First-principles data

Compound & Case & Functional & Remark & Lowest segregation energy, referenced to a substitutional site in bulk NiAl (negative values favour segregation) [eV] \\
\hline
S_Ni at the Σ5 (310)[001] STGB of CsCl-type NiAl & 0.78 nm² per solute atom & RPBE & not checked against measurements; the solute relaxes over 1 Å off that site & -1.54 \\
P replacing Ni at the coincidence interface of NiAl(110) with O-terminated α-quartz SiO2(0001) & 1.74 nm² of interface per solute atom, surface cell ratio 15:8, relative rotation 30°, residual SiO2 strain 2.9% / 0.8% & r²SCAN & not checked against measurements; an idealized interface, with no sites tried inside the SiO2; the partner has distorted & -3.87 \\